DFT results

HfO2 (Pca21), Sr on Hf's site, net spin 1 μB at charge -1 and 0 μB at charge -2
functional: r2SCAN
remark: one charge is never the lowest (negative U); such energies were too low in their lab check
vertical emission energy for recombination of a conduction band electron with the defect in charge state -1: 3.14 eV
E_abs for hole photoemission to the valence band from q = -1 (vertical): 1.79 eV

bare TiN(100), C atom (in C2H6N; bonded to 3 H and N; one of 2 alike) of the adsorbed product of the step Sn(NMe2)4 → Sn(NMe2)3* + NMe2*, coverage 0.86 per nm²
functional: PBEsol ΔSCF on r2SCAN+rVV10 geometries
remark: its lab check passed, but had no case like this; the product may have lower forms; the hole is probably overscreened in this small cell
C 1s BE (vs. EF, one-point calibration to experiment): 286.02 eV

antipolar orthorhombic (Pbca) ZrO2 with N on 1.56% of the anion sites and H on 1.56% of the anion sites, Zr₃₂O₆₂NH supercell, cell shape and volume relaxed to zero stress
functional: r2SCAN
remark: not checked against measurements
E − E_Pca2_1: -9.1 meV per formula unit

H2 adsorbed on hydroxylated bixbyite Y2O3(111), with 3.1 bridging OH per nm², coverage 0.52 per nm², intact
functional: rev-vdW-DF2//r2SCAN+rVV10
remark: not checked against measurements
adsorption energy (negative if bound): -0.10 eV

alpha-Al2O3 (R-3c), La on Al's site next to La on Al's site, charge +1, spin 1/2, about C1 symmetry, nucleus: La with 10 O at 2.11 to 3.05 Å, part of the defect, 2.64 Å from the atom with the most spin
functional: HSE06
remark: the isotropic part lacks core polarization
eigenvalue of the ¹³⁹La hyperfine interaction tensor with the smallest absolute value: -18.5 MHz
intermediate-magnitude principal value of the HFC tensor A(¹³⁹La): -32.4 MHz
eigenvalue of the ¹³⁹La hyperfine interaction tensor with the largest absolute value: -34.4 MHz

Pd₂Si (P6̄2m, no. 189), W diffusion by exchange with a vacancy, Pd-substitutional, in a pair with V_Pd, rich limits at Δμi = 0 or zero vacancy formation energy, whichever is reached first, without other compounds
functional: RPBE on r2SCAN geometries
remark: the same calculation in r2SCAN missed its lab check; diffusion in real samples may be far faster
activation energy for diffusion including vacancy formation in the palladium-rich limit: 2.73 eV
activation energy for diffusion including vacancy formation in the silicon-rich limit: 1.74 eV

In-Ga-Zn oxide (amorphous, 5:1:3 metal atomic ratio), Zn atom (bonded to 4 O at 1.88 to 1.99 Å), melt-quench model no. 5, without defects
functional: r2SCAN with semicore states
remark: such values missed their lab check; a learned potential made the glass
electric quadrupole interaction constant C_Q(⁶⁷Zn): -19.0 MHz

a-InZnO (In:Zn = 1:2), Zn atom (neighbours O at 1.85, 1.90 and 1.91 Å; nearest metal Zn at 3.03 Å), melt-quench model no. 7, without defects
functional: HSE06 ΔSCF on r2SCAN geometries
remark: not checked against measurements; a learned potential made the glass
XPS chemical shift ΔEb of the Zn 2p level relative to its mean in the defect-free film: 0.40 eV